Simulation summary

adsorbate-free Cu(100) surface, ordered monolayer of the carboxylic acid C5H10O2 (R-COOH → RCOO* + ½ H2, R = butyl), areal density 4.51 nm⁻², 2-molecule supercell
functional: BEEF-vdW on rev-vdW-DF2 geometries
remark: this kind of calculation missed its lab check; such changes were mostly too negative
change in work function on coating: -0.82 eV

bare (1̄11)-oriented monoclinic HfO₂ surface, ordered monolayer of the sulfonic acid C10H5F17O3S (R-SO3H → RSO3* + H*, R = 1H,1H,2H,2H-perfluorodecyl, H* on a surface anion), areal density 3.44 nm⁻², 3-molecule supercell
functional: r2SCAN+rVV10 on rev-vdW-DF2 geometries
remark: this kind of calculation missed its lab check; such changes were mostly too negative
change in work function on coating (the step in the vacuum level, with no band bending): 0.49 eV

adsorbate-free W(110) surface, ordered monolayer of the alcohol C18H38O (R-OH → RO* + ½ H2, R = octadecyl), areal density 3.54 nm⁻², 1-molecule supercell
functional: BEEF-vdW on rev-vdW-DF2 geometries
remark: this kind of calculation missed its lab check; such changes were mostly too negative
change in work function on coating: -1.90 eV

uncoated TiN(100) substrate, ordered monolayer of the phosphonic acid C8H19O3P (R-PO(OH)2 → RPO3H* + ½ H2, R = octyl), areal density 3.74 nm⁻², 1-molecule supercell
functional: optB88-vdW on rev-vdW-DF2 geometries
remark: this kind of calculation missed its lab check; such changes were mostly too negative; noisy by about 0.05 eV
change in work function on coating: 0.44 eV